Within r2SCAN+SOC, Sc<sub>2</sub>BiSb<sub>5</sub>S<sub>12</sub> [P1] (remark: doubtful: it includes the strain energy of another functional's geometry) is found to have an alloy formation enthalpy from the R-3 parent compounds ScBi<sub>3</sub>S<sub>6</sub> and ScSb<sub>3</sub>S<sub>6</sub> of 0.423 meV/atom.

Sc<sub>2</sub>Bi<sub>3</sub>Sb<sub>3</sub>S<sub>12</sub> [R3] was studied in hybrid DFT (HSE06) (remark: doubtful: it includes the strain energy of another functional's geometry), where its alloy formation enthalpy from the R-3 parent compounds ScBi<sub>3</sub>S<sub>6</sub> and ScSb<sub>3</sub>S<sub>6</sub> equals 1.195 meV/atom.